{"formula": "TiSSe", "case": "2D sheet, -1.2% in-plane uniaxial strain perpendicular to the shortest lattice vector", "xc": "PBEsol", "unit cell dimension a [Å]": 3.411, "b lattice parameter [Å]": 5.845, "mean nearest-neighbor separation [Å]": 2.430, "vertical height h between the lowest and highest atoms [Å]": 3.167, "distance from titanium to the closest atom in its first coordination shell [Å]": 2.382, "maximum first-shell bond length around titanium [Å]": 2.551}